Formula, Symmetry, Method, Result, experiment
tetragonal RbKCa2Sb2, P4mm, r2SCAN+rVV10 shifted to the HSE06 gap, refractive index at long wavelengths 2.42; electronic permittivity 5.86; refractive index at 589 nm 2.80; birefringence at long wavelengths 0.020; birefringence at 589 nm 0.009; onset of direct absorption at 1 per μm 2.45 eV, -
pyrochlore lutetium digermanate, Fd-3m, r2SCAN shifted to the HSE06 gap, refractive index at long wavelengths 1.97; electronic permittivity 3.88; refractive index at 589 nm 2.00; Abbe number 52; onset of direct absorption at 1 per μm 5.56 eV; calculated onset above band gap 0.27 eV, -
wattersite (Hg5CrO6), -, r2SCAN+U shifted to the HSE06 gap, refractive index at long wavelengths 2.43; electronic permittivity 5.90; refractive index at 589 nm 2.68; birefringence at long wavelengths 0.300; birefringence at 589 nm 0.443; onset of direct absorption at 1 per μm 2.40 eV, -
orthorhombic Dy2NpN4, Pbam, r2SCAN shifted to the HSE06 gap, refractive index at long wavelengths 2.71; electronic permittivity 7.33; refractive index at 589 nm 2.87; birefringence at long wavelengths 0.060; birefringence at 589 nm 0.051; onset of direct absorption at 1 per μm 2.88 eV, -
monoclinic AgSe2O5, C2/c, r2SCAN+rVV10 shifted to the HSE06 gap, refractive index at long wavelengths 2.35; electronic permittivity 5.50; birefringence at long wavelengths 0.505; birefringence at 589 nm 0.935; onset of direct absorption at 1 per μm 1.72 eV; calculated onset above band gap 0.04 eV, -
orthorhombic BiP5O14, Pnma, r2SCAN shifted to the HSE06 gap + SOC, refractive index at long wavelengths 1.68; electronic permittivity 2.81; refractive index at 589 nm 1.69; birefringence at long wavelengths 0.012; birefringence at 589 nm 0.011; Abbe number 53, -
triclinic C12H8Br2N4Ni, P-1, r2SCAN+rVV10 shifted to the HSE06 gap, refractive index at long wavelengths 1.85; electronic permittivity 3.41; refractive index at 589 nm 1.90; birefringence at long wavelengths 0.318; birefringence at 589 nm 0.355; Abbe number 20, -
orthorhombic TlNbV2O8, Pnma, r2SCAN shifted to the HSE06 gap, refractive index at long wavelengths 2.18; electronic permittivity 4.75; refractive index at 589 nm 2.28; birefringence at long wavelengths 0.040; birefringence at 589 nm 0.036; Abbe number 16, -
tetragonal Na2CaF4, I4_1/amd, r2SCAN shifted to the HSE06 gap, refractive index at long wavelengths 1.39; electronic permittivity 1.93; refractive index at 589 nm 1.40; birefringence at long wavelengths 0.010; birefringence at 589 nm 0.010; Abbe number 100, -
Ra3In2O5Br2, I4/mmm, r2SCAN shifted to the HSE06 gap, refractive index at long wavelengths 1.99; electronic permittivity 3.95; refractive index at 589 nm 2.05; birefringence at long wavelengths 0.028; birefringence at 589 nm 0.034; onset of direct absorption at 1 per μm 3.03 eV, -
monoclinic MgBr2·4H2O, P2_1/c, r2SCAN+rVV10 shifted to the HSE06 gap, refractive index at long wavelengths 1.61; electronic permittivity 2.61; refractive index at 589 nm 1.63; birefringence at long wavelengths 0.068; birefringence at 589 nm 0.071; Abbe number 47, -
Na5AgGe2S7, C2/c, r2SCAN shifted to the HSE06 gap, refractive index at long wavelengths 2.11; electronic permittivity 4.46; refractive index at 589 nm 2.21; birefringence at long wavelengths 0.076; birefringence at 589 nm 0.086; Abbe number 15, -
monoclinic Hg3AsI3, Pm, r2SCAN+rVV10 shifted to the HSE06 gap, refractive index at long wavelengths 2.84; electronic permittivity 8.06; refractive index at 589 nm 3.04; birefringence at long wavelengths 0.299; birefringence at 589 nm 0.155; onset of direct absorption at 1 per μm 1.09 eV, -
trigonal rubidium hexafluoroplatinate(IV) (Rb2PtF6), P-3m1, r2SCAN shifted to the HSE06 gap, refractive index at long wavelengths 1.58; electronic permittivity 2.51; refractive index at 589 nm 1.60; birefringence at long wavelengths 0.029; birefringence at 589 nm 0.031; Abbe number 56, "refractive index 1.541 (single crystal, middle principal value)"
LiLuF4, I41/a, r2SCAN shifted to the HSE06 gap, refractive index at long wavelengths 1.50; electronic permittivity 2.24; refractive index at 589 nm 1.50; birefringence at long wavelengths 0.009; birefringence at 589 nm 0.009; Abbe number 120, "refractive index 1.49 (single crystal, at 1000 nm, along c)"
K4Ni(N3)6·2H2O, P-1, r2SCAN shifted to the HSE06 gap, refractive index at long wavelengths 1.75; electronic permittivity 3.07; refractive index at 589 nm 1.79; birefringence at long wavelengths 0.492; birefringence at 589 nm 0.536; Abbe number 27, -